DFT-PBE run on La2TiFeO6 in P4/mmm finished: net spin moment = 0.3 Bohr magnetons per atom
DFT-r2SCAN run on HfZrGe2O8 in I-4, -1% biaxial strain in the (001) plane finished: cell volume per atom = 10 Å³ per atom
rev-vdW-DF2 run on Ba3Zr3In2C2 in P-4m2 finished: density of states within about 0.2 eV of the Fermi energy = 0.579 states/eV per atom
WC run on NaMgAs in P4/nmm, -1.5% biaxial strain in the (001) plane finished: strain-induced change in total energy = 2.533 meV/atom, mean in-plane stress σ_∥ (positive = tensile) = -1.193 GPa
DFT-PBEsol run on TiNbGe2Si2 in C2, +1.6% biaxial strain in the (100) plane, other dimensions held finished: density of states within about 0.2 eV of the Fermi energy = 0.317 states/eV per atom
DFT (LDA) run on MoSeTe in P-6m2, +2% biaxial strain in the (0001) plane, other dimensions held finished: minimum optical phonon frequency ω_min at the Γ point (imaginary modes negative) = 28.47 cm⁻¹
PBE+D3(BJ) run on In2Ga3AuBi6 in P3m1 finished: density of states within about 0.4 eV of the Fermi energy = 0.305 states/eV per atom
MACE-MPA-0 (machine-learned potential) run on KLiNb2O6 in R3, -3% biaxial strain in the (0001) plane finished: cell volume per atom = 15 Å³ per atom